formula, case, theory, remark, result
amorphous In-Ga-Zn-O (In:Ga:Zn = 1:3:6), "Zn atom (bonded to 5 O; 2.64 Å from the defect) at interstitial H (charge -1; as a hydroxyl; nearest metals Ga at 2.3 Å, Zn at 2.4 Å, Zn at 2.5 Å, Zn at 2.6 Å and Zn at 2.6 Å)", LAK on r2SCAN geometries, "such values missed their lab check; a learned potential made the glass; metals trap two of the electrons, and in HSE06 such forms are almost never as stable as charge +1; includes a lasting rearrangement of the glass; the sign means little, as η is near 1", ⁶⁷Zn NQCC (C_Q) -16.1 MHz
amorphous InGaZnO4 of low density (5.24 g/cm³), "Zn atom (neighbours O at 1.86, 1.87 and 2.04 Å; nearest metal Zn at 3.18 Å; 3.69 Å from the defect) at interstitial H (charge +1; as a hydroxyl; nearest metals Zn at 2.4 Å, Zn at 2.4 Å, In at 2.7 Å, In at 2.7 Å and In at 2.7 Å)", HSE06 on r2SCAN geometries, such values missed their lab check; a learned potential made the glass, ⁶⁷Zn NQCC (C_Q) 49.0 MHz; quadrupole asymmetry parameter η 0.70